{"compound": "Ru₄Cu₃O₁₂", "space_group": "Im3̄", "system": "Sn_Ru defect, with 12.5% tin", "method": "r2SCAN", "lattice parameter along the a axis [Å]": 7.341, "avg. dopant–NN distance (6 neighbors) [Å]": 2.024, "relative change in volume per atom [%]": 1.439}
{"compound": "Cd6S5Se", "space_group": "P2/m", "system": "neutral Cd interstitial, 48-atom cell, from the pure elements", "method": "LDA", "remark": "doubtful: it includes the strain energy of another functional's geometry", "formation energy [eV]": 0.43}
{"compound": "Hf₃Si", "space_group": "I4̄", "method": "HSE06", "computed bandgap [eV]": 0.00}
{"compound": "MgZn₂Hg₂Se₂Te₃", "space_group": "P1", "method": "r2SCAN", "atomic volume [Å^3/atom]": 29.8}
{"compound": "Y4AsP2Se", "space_group": "P2/m", "system": "Te substituting for Se, 1 in 4", "method": "rev-vdW-DF2", "electronic density of states near the Fermi level (within about 0.4 eV) [states/eV per atom]": 0.234}
{"compound": "Zr₄Fe₃RuCo₁₆", "space_group": "P4̄3m", "method": "MACE-MPA-0 (machine-learned potential)", "transverse wave speed cT in a polycrystalline solid [km s⁻¹]": 2.808, "ΘD (elastic) [K]": 399.5}
{"compound": "Sc₂Zn₂Sn", "space_group": "P4/mbm", "system": "neutral Sc_Zn defect, 30-atom simulation cell", "method": "r2SCAN", "electronic density of states near the Fermi level (within about 0.4 eV) [states/eV per atom]": 0.515}
{"compound": "Ta₅Al₃", "space_group": "Cmmm", "system": "In_Al defect (next to 4 Al and 8 Ta), 1-in-12 replacement", "method": "r2SCAN", "electronic density of states near the Fermi level (within about 0.4 eV) [states/eV per atom]": 0.554}
{"compound": "AuSnAs", "system": "slab cut parallel to the (112̄0) plane, roughly 8 angstroms thick, using the ordered phase's crystallographic axes, outermost gold atoms replaced by mercury", "method": "PBEsol", "average nearest-neighbor distance [Å]": 2.695, "thickness t measured between outermost atomic centres [Å]": 6.443, "shortest interatomic distance between a substituted site and the remainder of the film [Å]": 2.765}
{"compound": "CaPdRhGe₂", "space_group": "I4̄m2", "system": "neutral V_Pd defect, 25-atom supercell, referenced to the pure elements", "method": "PBEsol", "formation energy [eV]": 1.15}
{"compound": "α-cristobalite SiO₂", "method": "PBEsol+SOC", "computed largest energy gap near the Fermi level [eV]": 5.656, "computed electronic gap between occupied and empty levels [eV]": 5.656, "experiment": "SiO2 (quartz, P3121): band gap 9.0 eV (approximate)"}
{"compound": "V5S8", "space_group": "C2/m", "system": "Zn substituting for V (site 1 of 3), 1 in 10", "method": "PET-OMat-S (machine-learned potential)", "substitution energy E_sub [eV]": 1.36}
{"compound": "V₂AlC", "system": "slab cut parallel to the (112̄0) plane, roughly 7 angstroms thick, using the ordered phase's crystallographic axes, outermost aluminum atoms replaced by tin", "method": "LDA", "electronic density of states near the Fermi level (within about 0.2 eV) [states/eV per atom]": 0.770}
{"compound": "CsK3Li2Sb2", "space_group": "Pm", "method": "PBEsol+D3", "remark": "doubtful: it includes the strain energy of another functional's geometry", "energy of mixing ΔE_mix (reference states: K₂LiSb and Cs₂LiSb, both in space group Cmcm) [meV per atom]": 8.595}
{"compound": "YTi2Ga2", "space_group": "I4/mmm", "system": "(100) surface, 8.0 Å film", "method": "PBEsol", "WF [eV]": 3.76}
{"compound": "VOF", "space_group": "Pnma", "method": "HISS", "maximum local spin moment [Bohr magnetons]": 1.705}
{"compound": "NaLiMgTe₂", "space_group": "Cm", "method": "PET-MAD-S 1.6+D3(BJ) (machine-learned potential)", "K0 [GPa]": 26}
{"compound": "MnCo₄Ga₃", "space_group": "R3̄m", "system": "Ru_Co defect (8-fold site), 1-in-16 replacement", "method": "r2SCAN", "remark": "doubtful: the average over energy may be far from the value at the Fermi level itself, and can even change the other way", "electronic density of states near the Fermi level (within about 0.4 eV) [states/eV per atom]": 0.550, "spin polarization P close to the Fermi level [%]": 8.34}
{"compound": "CaCu₃O₄", "space_group": "Cmmm", "system": "Sb_Ca defect, 1-in-4 replacement", "method": "r²SCAN+D3(BJ)", "remark": "doubtful: the moment doesn't fit the electron count, so bands are partly filled on this k-mesh", "cell spin magnetic moment [Bohr magnetons]": 3.8, "maximum local spin moment [Bohr magnetons]": 0.543}
{"compound": "Hf₂NbAg", "space_group": "P4/mmm", "method": "PBEsol", "electronic density of states near the Fermi level (within about 0.4 eV) [states/eV per atom]": 0.992}
{"compound": "MgSiO₃ perovskite", "system": "Cu_Mg defect, 1-in-8 replacement", "method": "PET-OMat-S (machine-learned potential)", "substitution energy E_sub [eV]": 5.28}
{"compound": "Co₅Ni", "space_group": "P6̄2m", "system": "(101̄0) facet, 3.7 Å thick", "method": "BEEF-vdW", "net magnetic moment μ [μ_B/atom]": 1.67}
{"compound": "ScHf₂Co₄Si₄", "space_group": "C2/m", "system": "Zr_Hf defect, 1-in-6 replacement", "method": "EV93", "electronic density of states near the Fermi level (within about 0.4 eV) [states/eV per atom]": 0.647}
{"compound": "SrNb₂O₆", "space_group": "P3̄1m", "method": "MACE-MPA-0 (machine-learned potential)", "E_f [eV/atom]": -2.94}